Calculated properties

| Formula | Case | Method | Remark | Infrared intensity per cell for polarization perpendicular to the surface [km/mol] |
|---|---|---|---|---|
| Si (001) (2×1 phase, H-capped elsewhere) | band of the bend of GeH bonded to Ge and two Si (4 modes per cell) at the reacting site after the step Cl* + H* → HCl(g) (with one atom from each of two neighbouring top atoms that aren't dimerised (GeH-Cl and GeH-H); each site atom also has an outer H), 2.4 nm² cell | PBEsol | not checked against measurements; the product may have lower forms | 0.1 |
| amorphous SiO2 surface model (OH coverage = 4.1 nm⁻²) | band of the Si-O stretch of OH bonded to Si (mixed with the motion of the slab's own bonds; 2 modes per cell) at the reacting site after the step O-H* + Si(nPr)(OMe)3 → O-Si(nPr)(OMe)2* + MeOH, 1.5 nm² cell | r²SCAN+rVV10 | not checked against measurements; one small patch, and a learned potential made the glass; the product may have lower forms; less sure, as it couples to atoms that were held | 96 |